DFT results

## pristine (0001) facet of β-phase Si3N4, surface N atom (bonded to 2 Si, and to Si of the adsorbate; 0.3 Å below the adsorbate-free surface's top heavy atom) beside intact adsorbed SiHCl3, coverage 0.67 per nm²
HSE06 ΔSCF on r²SCAN+rVV10 geometries results
remark: its lab check passed, but had no case like this; the surface is metastable, as it has a lower form; at best metastable, as a reacted form is lower
core-level N 1s binding energy (from the vacuum level of the adsorbate-free surface, calibrated to one measured line): 403.94 eV
core-level N 1s binding-energy shift (relative to the substrate's own line): 1.28 eV

## HfO2(-111) (monoclinic, hydroxylated, 2.3 terminal OH nm⁻² + 2.3 bridging OH nm⁻²), N atom (in C16H40N4Ta; bonded to C and Ta) of reacted Ta(NtBu)(NEt2)3 (turned into C16H40N4Ta (with H from the slab, on O)), coverage 0.57 per nm²
HSE06 ΔSCF on r²SCAN+rVV10 geometries results
remark: its lab check passed, but had no case like this; other products may be lower
core-level N 1s binding energy (from the vacuum level of the adsorbate-free surface, calibrated to one measured line): 401.42 eV

## clean Ru(0001), N atom (bonded to 2 C and Zr) of intact adsorbed Zr(NEtMe)4, coverage 0.63 per nm²
r²SCAN ΔSCF on r²SCAN+rVV10 geometries results
remark: its lab check passed, but had no case like this; the hole is probably overscreened in this small cell; a charge-transfer final state, so the main line may lie higher
core-level N 1s binding energy (from the Fermi level, calibrated to one measured line): 397.77 eV

## clean Cu(111), N atom (in NH; bonded to H, and to 3 Cu of the surface) of the adsorbed product of the step NH2* → NH* + H* (earlier: NH2 is adsorbed alone), coverage 1.14 per nm²
r²SCAN ΔSCF on r²SCAN+rVV10 geometries results
remark: the product may have lower forms
core-level N 1s binding energy (from the Fermi level, calibrated to one measured line): 396.31 eV